Task: estimate the G0W0@ωB97X-D3(BJ)//ωB97X-D3(BJ) result for gaseous MgMeCl (name: chloro(methyl)magnesium) (remark: not checked against measurements).
Answer: binding energy of the occupied level numbered 2 from the HOMO, degenerate sets counted once 11.4 eV, binding energy of the occupied level numbered 3 from the HOMO, degenerate sets counted once 12.5 eV, binding energy of the occupied level numbered 4 from the HOMO, degenerate sets counted once 13.8 eV, binding energy of the occupied level numbered 5 from the HOMO, degenerate sets counted once 21.6 eV and binding energy of the occupied level numbered 6 from the HOMO, degenerate sets counted once 23.8 eV

Q: What does G0W0@ωB97X-D3(BJ)//ωB97X-D3(BJ) give for gaseous ZnMe2(thf) (name: dimethyl(tetrahydrofuran)zinc) (remark: not checked against measurements)?
A: The binding energy of the occupied level numbered 2 from the HOMO, degenerate sets counted once is 10.0 eV, the binding energy of the occupied level numbered 3 from the HOMO, degenerate sets counted once is 11.1 eV, the binding energy of the occupied level numbered 4 from the HOMO, degenerate sets counted once is 12.4 eV, the binding energy of the occupied level numbered 5 from the HOMO, degenerate sets counted once is 12.5 eV, the binding energy of the occupied level numbered 6 from the HOMO, degenerate sets counted once is 12.6 eV and the binding energy of the occupied level numbered 7 from the HOMO, degenerate sets counted once is 12.8 eV.

Task: estimate the G0W0@ωB97X-D3(BJ)//ωB97X-D3(BJ) result for gaseous InMe2(NCO) (name: (isocyanato)dimethylindium) (remark: not checked against measurements).
Answer: binding energy of the occupied level numbered 2 from the HOMO, degenerate sets counted once 10.3 eV, binding energy of the occupied level numbered 3 from the HOMO, degenerate sets counted once 10.6 eV, binding energy of the occupied level numbered 4 from the HOMO, degenerate sets counted once 12.1 eV, binding energy of the occupied level numbered 5 from the HOMO, degenerate sets counted once 14.4 eV, binding energy of the occupied level numbered 6 from the HOMO, degenerate sets counted once 14.8 eV and binding energy of the occupied level numbered 7 from the HOMO, degenerate sets counted once 15.7 eV

Task: estimate the G0W0@ωB97X-D3(BJ)//ωB97X-D3(BJ) result for gaseous AlH2(OMe) (name: dihydrido(methoxo)aluminium) (remark: not checked against measurements).
Answer: binding energy of the occupied level numbered 2 from the HOMO, degenerate sets counted once 11.1 eV, binding energy of the occupied level numbered 3 from the HOMO, degenerate sets counted once 11.8 eV, binding energy of the occupied level numbered 4 from the HOMO, degenerate sets counted once 13.6 eV, binding energy of the occupied level numbered 5 from the HOMO, degenerate sets counted once 15.5 eV, binding energy of the occupied level numbered 6 from the HOMO, degenerate sets counted once 15.6 eV and binding energy of the occupied level numbered 7 from the HOMO, degenerate sets counted once 16.6 eV

Q: What does G0W0@ωB97X-D3(BJ)//ωB97X-D3(BJ) give for gaseous SnMe3Br (name: bromotrimethyltin) (remark: not checked against measurements)?
A: The binding energy of the occupied level numbered 2 from the HOMO, degenerate sets counted once is 11.0 eV, the binding energy of the occupied level numbered 3 from the HOMO, degenerate sets counted once is 11.1 eV, the binding energy of the occupied level numbered 4 from the HOMO, degenerate sets counted once is 14.2 eV, the binding energy of the occupied level numbered 5 from the HOMO, degenerate sets counted once is 14.5 eV, the binding energy of the occupied level numbered 6 from the HOMO, degenerate sets counted once is 15.5 eV and the binding energy of the occupied level numbered 7 from the HOMO, degenerate sets counted once is 22.3 eV.

Q: What does G0W0@ωB97X-D3(BJ)//ωB97X-D3(BJ) give for gaseous MgFCl (name: chlorofluoromagnesium) (remark: not checked against measurements)?
A: The binding energy of the occupied level numbered 2 from the HOMO, degenerate sets counted once is 13.0 eV, the binding energy of the occupied level numbered 3 from the HOMO, degenerate sets counted once is 13.9 eV, the binding energy of the occupied level numbered 4 from the HOMO, degenerate sets counted once is 14.7 eV, the binding energy of the occupied level numbered 5 from the HOMO, degenerate sets counted once is 24.4 eV and the binding energy of the occupied level numbered 6 from the HOMO, degenerate sets counted once is 34.8 eV.

Task: estimate the G0W0@ωB97X-D3(BJ)//ωB97X-D3(BJ) result for gaseous Sb(NMe2)3 (name: tris(dimethylamido)antimony) (remark: not checked against measurements).
Answer: binding energy of the occupied level numbered 2 from the HOMO, degenerate sets counted once 7.9 eV, binding energy of the occupied level numbered 3 from the HOMO, degenerate sets counted once 8.8 eV, binding energy of the occupied level numbered 4 from the HOMO, degenerate sets counted once 9.9 eV, binding energy of the occupied level numbered 5 from the HOMO, degenerate sets counted once 11.3 eV, binding energy of the occupied level numbered 6 from the HOMO, degenerate sets counted once 11.7 eV and binding energy of the occupied level numbered 7 from the HOMO, degenerate sets counted once 12.7 eV

Q: What does G0W0@ωB97X-D3(BJ)//ωB97X-D3(BJ) give for gaseous AlOCl (name: chlorooxoaluminium) (remark: not checked against measurements)?
A: The binding energy of the occupied level numbered 2 from the HOMO, degenerate sets counted once is 11.5 eV, the binding energy of the occupied level numbered 3 from the HOMO, degenerate sets counted once is 13.8 eV, the binding energy of the occupied level numbered 4 from the HOMO, degenerate sets counted once is 15.8 eV, the binding energy of the occupied level numbered 5 from the HOMO, degenerate sets counted once is 26.7 eV and the binding energy of the occupied level numbered 6 from the HOMO, degenerate sets counted once is 26.8 eV.

Task: estimate the G0W0@ωB97X-D3(BJ)//ωB97X-D3(BJ) result for gaseous AlF2Br (name: bromodifluoroaluminium) (remark: not checked against measurements).
Answer: binding energy of the occupied level numbered 2 from the HOMO, degenerate sets counted once 13.7 eV, binding energy of the occupied level numbered 3 from the HOMO, degenerate sets counted once 15.6 eV, binding energy of the occupied level numbered 4 from the HOMO, degenerate sets counted once 16.1 eV, binding energy of the occupied level numbered 5 from the HOMO, degenerate sets counted once 16.8 eV, binding energy of the occupied level numbered 6 from the HOMO, degenerate sets counted once 17.8 eV and binding energy of the occupied level numbered 7 from the HOMO, degenerate sets counted once 24.8 eV